First-principles data

Q: What does rVV10 give for a sheet of Al2S2Se [C2/m] (1 layer)?
A: The electron effective mass m* is 0.75 m0.

Q: What does SG4 give for In2GaTeSe2 [Cm]?
A: The electron effective mass m* is 0.10 m0.

Q: What does r2SCAN meta-GGA give for Sr3SiS [Imma]?
A: The electron effective mass m* is 0.25 m0.

Task: estimate the DFT (PBEsol) result for Al3InO6 [C2/m].
Answer: electron effective mass m* 0.33 m0

Q: What does DFT (PBEsol) give for ZrSnS4 [P2_1]?
A: The electron effective mass m* is 0.85 m0.

Q: What does r2SCAN meta-GGA give for HgP2 [Cm] (remark: doubtful)?
A: The electron effective mass m* is 0.26 m0.

Task: estimate the r2SCAN+D3(BJ) result for P2S3 [Pnma].
Answer: electron effective mass m* 0.40 m0

Task: estimate the r2SCAN meta-GGA result for CsY2TlSe4 [P-6m2].
Answer: electron effective mass m* 0.69 m0

Task: estimate the HSEsol result for Bi2SSeI2 [Pm].
Answer: electron effective mass m* 0.27 m0

Task: estimate the DFT-LDA result for Li4ZnN2 [R-3m].
Answer: electron effective mass m* 0.65 m0

Task: estimate the PBEsol+D3(BJ) result for RbSrCl2Br [P4/mbm].
Answer: electron effective mass m* 0.40 m0

Task: estimate the r2SCAN meta-GGA result for Cs2MgI4 [I4/mmm].
Answer: electron effective mass m* 0.47 m0

Task: estimate the r2SCAN+D4+SOC result for In6Ga2TeSe7 [Cm].
Answer: electron effective mass m* 0.13 m0

Task: estimate the LDA+U result for Ca2Ti3PbO10 [P-1].
Answer: electron effective mass m* 1.14 m0

Q: What does rVV10 give for a two-dimensional crystal of AlPSiS [P3m1] (3-layer) (remark: doubtful: two programs disagree under rVV10)?
A: The electron effective mass m* is 0.76 m0.

Task: estimate the DFT-LDA result for Cs2PdH2 [Pnnm].
Answer: electron effective mass m* 0.84 m0